DFT results

r2SCAN predicts that a complex of one arsenic vacancy and 2 hydrogen atoms near the interface of Al2O3 on the cation-terminated In0.5Ga0.5As(001) surface (2.0 Å into the In0.5Ga0.5As from interface 1, the upper cation-terminated (001) face of In0.5Ga0.5As against Al2O3) (remark: one site in one model; includes a wider rearrangement of the stack; not checked against measurements) has a passivation energy referenced to molecular H2 (negative = exothermic, E_F at mid-gap of In0.5Ga0.5As) of 0.07 eV.
HSE06 predicts that an O vacancy with added H near the interface of orthorhombic Hf0.5Zr0.5O2(100) on amorphous SiO2 (0.7 Å into the orthorhombic Hf0.5Zr0.5O2 from interface 1) (remark: one site in one model; the defect moves or rebonds away from this site; the passivant doesn't stay bonded at the defect; includes a wider rearrangement of the stack; its depth differs with its charge; not checked against measurements) has a passivation reaction energy with H2 molecules as atom reservoir (exothermic if negative), Fermi level at midgap of orthorhombic Hf0.5Zr0.5O2 of -0.61 eV.
r2SCAN gives regular Si-Si bond + H, near the SiO2/Si0.5Ge0.5(001) interface (Si0.5Ge0.5 relaxed) (0.7 Å into the Si0.5Ge0.5 from interface 2) (remark: one site in one model; not checked against measurements) a passivation energy referenced to molecular H2 (negative = exothermic, E_F at mid-gap of Si0.5Ge0.5) of 0.99 eV.
r2SCAN gives a Zn vacancy with added 2 H near the interface of amorphous Al2O3 on ZnO(11-20) (2.3 Å into the ZnO from interface 1) (remark: one site in one model; not checked against measurements) a passivation energy referenced to molecular H2 (negative = exothermic, E_F at mid-gap of ZnO) of -4.89 eV.
HSE06 gives V_O+2H near the interface of a-HfO2 on a-SiO2 (model 2) (1.0 Å into the amorphous HfO2 from interface 1) (remark: one site in one model; a lower structure may be missing; the passivant doesn't stay bonded at the defect; a nearby site is lower; a lower state of another sort isn't counted; not checked against measurements) a passivation energy with respect to molecular H2 for E_F at midgap of amorphous HfO2 (exothermic < 0) of -0.41 eV.
r2SCAN predicts that W on Ga's site with added H near the interface of amorphous HfO2 on amorphous InGaZnO4 (6.1 Å into the amorphous InGaZnO4 from interface 1) (remark: one site in one model; includes a wider rearrangement of the stack; an unsure charge correction; not checked against measurements) has a passivation energy with respect to molecular H2 for E_F at midgap of amorphous InGaZnO4 (exothermic < 0) of -1.61 eV.
r2SCAN gives substitutional P on the Si site with added H near the Al2O3/Si(001) interface (3.2 Å into the Si from interface 1, the upper (001) face of Si against Al2O3) (remark: one site in one model; includes a wider rearrangement of the stack; the passivant doesn't stay bonded at the defect; not checked against measurements) a ΔE_rxn for passivation (ref. molecular H2, E_F at Si midgap, neg. = exothermic) of 0.67 eV.
HSE06 predicts that an N dangling bond (backed by two Si) with added H near the interface of SiO2 on Si3N4 (model 2) (2.9 Å into the amorphous Si3N4 from interface 2) (remark: one site in one model; a lower structure may be missing; not checked against measurements) has a passivation energy with respect to molecular H2 for E_F at midgap of amorphous Si3N4 (exothermic < 0) of -1.76 eV.